Simulation summary

ZrP2S8 (P-4n2, #118), (001) face, a half layer of S termination above P, from the bulk band edges by r²SCAN+rVV10 → ionization potential 6.14 eV
GdBiO4 (P2_1/c, #14), (210) face, 2 O (out of 3 O) termination above O, O, O, O (out of 3 O) and O, from the bulk band edges by hybrid DFT (HSE06) → ionization potential 7.39 eV
BaMnSbF (P4/nmm, #129), (101) face, Ba termination above MnF, from the bulk band edges by r²SCAN+rVV10 → ionization potential 2.68 eV
C10H12CdN4O4 (P-1), (01-1) surface, ending in H over N, H, H, CNH (out of CONH), C, H, 2 C (out of C3O), 2 H, C3O, CON (out of CONH), H and N, from the bulk band edges by r²SCAN+rVV10 → ionization potential 5.41 eV
Pb6CdTeO10 (C222_1, #20), (001) face, a half layer of O termination above O and PbTe, from the bulk band edges by hybrid DFT (HSE06) → ionization potential 6.81 eV
HoHSe (P-6m2, #187), (0001) face, a half layer of Se termination above HoH, from the bulk band edges by hybrid DFT (HSE06) (remark: 4f levels left out) → ionization potential 6.46 eV
SrLaAuTe2S (Cmcm, #63), (130) face, Au termination above S, from the bulk band edges by r²SCAN+rVV10 → ionization potential 4.47 eV
CuCr2O4 (I4_1/amd, #141), (101) face, Cu termination above 2 O, from the bulk band edges by hybrid DFT (HSE06) → ionization potential 8.12 eV
Ca2MnHfO6 (P21/c), (001) surface, ending in 2 O over MnHf, from the bulk band edges by r²SCAN+U → ionization potential 6.64 eV
SrFe3O(PO4)3 (P2_1/m, #11), (10-1) face, SrO termination above P, from the bulk band edges by hybrid DFT (HSE06) → ionization potential 6.99 eV
C14H20CoCuN4O12 (P-1), (-111) surface, ending in H over H and O, from the bulk band edges by r²SCAN+rVV10 → ionization potential 4.68 eV
Bi2SnTe4 (R-3m), (10-110) surface, ending in Te over Bi, from the bulk band edges by hybrid DFT (HSE06) → ionization potential 4.82 eV